Calculated properties

Calculations on a substitutional chromium impurity at the silicon site in 4H-carborundum (4H polytype, hexagonal (h) Si site, neutral, 2 unpaired electrons, 1e20 defects/cm³, averaged over directions) with PBEsol (partly with r²SCAN force constants) + T-matrix and Boltzmann transport (remark: the same calculation in r2SCAN missed its lab check; leaves out scattering by the defect's spin or reorientation; from a small supercell, whose images affect the defect strongly) yield a reduction of the lattice thermal conductivity at 300 K of 45 % and an added thermal resistivity at 300 K of 1.9 m K/kW.